Crystal	Space group	Case	Method	Result
In₂CS	P3m1	+1% biaxial strain in the (0001) plane	GGA-PBEsol	strain normal to the (0001) plane -0.480 %
Ga4Te3Se	P3m1	+3% uniaxial strain along [0001]	HSE06@PBE	calculated band gap 1.12 eV
antifluorite sodium selenide	-	-	PW91	calculated smallest direct gap 2.080 eV
CuNi	P-6m2	-	MACE-MPA-0 (machine-learned potential)	volume 11.4 Å³/atom